Simulation summary

Compound & Case & Theory & Result \\
\hline
Sn3GeS4Se4 & neutral Se vacancy (site 1 of 4) in a sheet, 36-atom cell & HSE06 hybrid DFT & thickness excluding van der Waals radii 3.574 Å; average outward movement of the atoms coordinating the defect site 0.160 Å; maximum host-atom displacement Δr$_{max}$ 0.363 Å \\
W2S3Te & Se substituting for S (site 2 of 3) in a sheet, 16.7% Se & HSE06 hybrid DFT & thickness excluding van der Waals radii 3.472 Å; avg. dopant–NN distance (3 neighbors) 2.518 Å; change in the in-plane area per atom 1.165 % \\
WTa$_3$Se$_8$ & neutral missing tantalum atom (site 1 of 3) in a sheet, 36-atom cell & r2SCAN meta-GGA & thickness excluding van der Waals radii 3.512 Å; average outward movement of the atoms coordinating the defect site 0.072 Å; maximum host-atom displacement Δr$_{max}$ 0.230 Å \\
InSiTe$_3$ & neutral missing indium atom in a sheet, 30-atom cell & r2SCAN meta-GGA & thickness excluding van der Waals radii 3.913 Å; average outward movement of the atoms coordinating the defect site 0.054 Å; maximum host-atom displacement Δr$_{max}$ 0.208 Å \\
BiScSb$_2$Se$_6$ & neutral missing selenium atom (site 6 of 6) in a sheet, 20-atom cell & r2SCAN meta-GGA & thickness excluding van der Waals radii 6.691 Å; average outward movement of the atoms coordinating the defect site -0.106 Å; maximum host-atom displacement Δr$_{max}$ 0.394 Å \\
PtHfS$_3$Se & phosphorus incorporated on the selenium sublattice in a sheet, 25% P & HSE06 hybrid DFT & thickness excluding van der Waals radii 3.051 Å; avg. dopant–NN distance (3 neighbors) 2.467 Å; change in the in-plane area per atom 0.265 % \\
Hf$_4$S$_7$Se & neutral missing sulfur atom (site 4 of 7) in a sheet, 36-atom cell & DFT (PBEsol) & thickness excluding van der Waals radii 3.133 Å; average outward movement of the atoms coordinating the defect site 0.361 Å; maximum host-atom displacement Δr$_{max}$ 0.379 Å \\
Hf2NbTe6 & neutral Te vacancy (next to 3 Hf) in a sheet, 27-atom cell & r2SCAN meta-GGA & thickness excluding van der Waals radii 4.105 Å; average outward movement of the atoms coordinating the defect site 0.390 Å; maximum host-atom displacement Δr$_{max}$ 0.495 Å \\
Ac$_2$SiBr$_2$ & neutral missing bromine atom in a sheet, 35-atom cell & r2SCAN meta-GGA & thickness excluding van der Waals radii 7.144 Å; average outward movement of the atoms coordinating the defect site 0.143 Å; maximum host-atom displacement Δr$_{max}$ 0.143 Å \\
AlOCl & neutral missing aluminum atom in a sheet, 24-atom cell & r2SCAN meta-GGA & thickness excluding van der Waals radii 5.676 Å; average outward movement of the atoms coordinating the defect site 0.131 Å; maximum host-atom displacement Δr$_{max}$ 1.030 Å \\
Rb$_3$HCl$_2$ & (11-20) thin film, about 9 Å thick ({110} on the underlying cubic axes), with Cs for the outermost Rb & DFT (PBEsol) & thickness excluding van der Waals radii 7.297 Å; nearest-neighbour distance from a substitution site to the rest of the slab 3.301 Å \\
GeO & As substituting for O in a sheet, 25% As & r2SCAN meta-GGA & thickness excluding van der Waals radii 3.086 Å; avg. dopant–NN distance (3 neighbors) 2.628 Å; change in the in-plane area per atom -1.895 % \\